Calculated properties

Compound & Space group & System & Theory & Remark & Result \\
\hline
GeNi & R$\bar{3}$m, No. 166 & (11$\bar{2}$0) face, 7.0 Å film & LDA & - & surface energy σ 1.09 J/m2 \\
Li$_2$O$_3$Ti & Immm, No. 71 & neutral Ti monovacancy, 30-atom cell, from the pure elements & PBE & doubtful: it includes the strain energy of another functional's geometry & E$_f$ 14.18 eV \\
HfZrS3Te & P3m1 & neutral Zr vacancy, 24-atom cell & PBE+D3(BJ) & - & density of states N(E) averaged over approximately E$_F$ ± 0.4 eV 0.208 states/eV per atom \\
LuN & I4/mmm, No. 139 & Hf substitutional on Lu, under -0.8% of biaxial strain in the (001) plane, 25% Hf & WC & doubtful & density of states N(E) averaged over approximately E$_F$ ± 0.4 eV 0.138 states/eV per atom \\
GeSb$_2$Te$_4$ & R3m, No. 160 & 2D form, 1 layer & PBE & doubtful: it includes the strain energy of another functional's geometry & heat of formation -0.10 eV/atom \\
MoN$_2$Ti & P$\bar{3}$m1, No. 164 & - & PBE & - & lattice parameter along the a axis 2.862 Å; unit-cell parameter c 5.568 Å; D$_{calc}$ 7.222 g/cm3; mean distance to the closest neighbouring atom 2.146 Å; mean Ti–neighbor distance (6 nearest neighbors) 2.132 Å \\
CoHfNiSi$_2$ & I$\bar{4}$m2, No. 119 & (100) face, 5.6 Å film & PBE & - & electron work function 4.57 eV \\
CGeSi$_2$ & P6$_3$mc, No. 186 & B substitutional on C, 1 in 8 & PBE & - & density of states N(E) averaged over approximately E$_F$ ± 0.4 eV 0.155 states/eV per atom \\
CdMg$_2$S$_3$Se$_3$Zn$_3$ & P31m, No. 157 & - & PBE & - & calculated band gap 1.33 eV \\
SSeW & - & neutral W monovacancy in a sheet, 36-atom cell & r2SCAN & doubtful & electron affinity 4.81 eV \\
ordered Ga$_{0.2}$Al$_{0.8}$As$_{0.8}$Sb$_{0.2}$ & R3m, No. 160 & - & PBEsol & - & CBM effective mass 0.34 m0 \\
Ti2SSe3 & P3m1 & I substituting for Se (site 2 of 3), 1 in 12 & r2SCAN+D3(BJ) & - & substitution energy E$_{sub}$ 0.22 eV \\